First-principles data

Formula	Symmetry	Functional	Result
Zn2CuNi	P4/mmm	DFT (r2SCAN)	mean Bader charge (Ni) -0.24 e; mean Bader charge (Cu) -0.14 e; mean Bader charge (Zn) 0.19 e
CsPm(SO4)2	P-3	DFT (r2SCAN)	nearest neighbours (S–O) 1.45 Å; nearest neighbours (Pm–O) 2.33 Å; nearest neighbours (Cs–O) 3.27 Å
MoTi2Hf	P4/mmm	DFT (r2SCAN)	width of hyperbolic range 0.00 eV; mean interband ε2 from 800 to 2500 nm 37
PuAcCaO6	P-31c	r²SCAN shifted to the HSE06 gap	onset of direct absorption at 1 per μm 3.24 eV; computed onset above band gap 0.04 eV; onset of direct absorption at 10 per μm 3.52 eV; direct absorption at 589 nm 0.00 per μm; efficiency of an ideal solar cell 0.5 μm thick by direct absorption 2.6 %
Na5AuAs2	R-3m	DFT (r2SCAN)	electron density of states mass 1.7 m_e; effective density of conduction states at 300 K 5.4e+19 per cm³; distance to the next conduction band 1.60 eV; hole mass 0.91 m_e; hole density of states mass 2.7 m_e; effective density of valence states at 300 K 1.1e+20 per cm³
FeBa2O4	Pnma	r²SCAN+U	gap slope with pressure -1.7 meV/GPa; computed gap slope with log volume 0.11 eV; computed least direct gap slope with log volume -0.10 eV; log moment slope with log volume 0.12; hydrostatic bulk modulus 64.7 GPa
Ag2RbAs3Se6	P2_1/c	r²SCAN+rVV10	energy above hull 0.0 meV/atom; cohesive energy 3.06 eV/atom; density 5.13 g/cm³
Ni4SrGeP2	P4/mmm	DFT (r2SCAN)	states at the Fermi level 0.66 per eV per atom
Nb3Sb(PO4)6	R3	r²SCAN shifted to the HSE06 gap	onset of direct absorption at 1 per μm 2.82 eV; computed onset above band gap 0.05 eV; onset of direct absorption at 10 per μm 3.43 eV; direct absorption at 589 nm 0.00 per μm; efficiency of an ideal solar cell 0.5 μm thick by direct absorption 5.8 %
RhAg6F8	R-3m	DFT (r2SCAN)	permittivity at 633 nm (ε1) 3.5; permittivity at 633 nm (ε2) 1.8
C20H20I3N4O2Re	P-1	r²SCAN+rVV10	mean Bader charge (N) -1.34 e; mean Bader charge (H) 0.10 e; mean Bader charge (Re) 2.43 e; mean Bader charge (C) 0.18 e; mean Bader charge (O) -0.98 e; mean Bader charge (I) -0.25 e
SrP2O6	C2/c	DFT (r2SCAN)	electron mass (along c) 0.49 m_e; electron mass (along b) 0.51 m_e; electron mass (normal to the bc plane) 0.55 m_e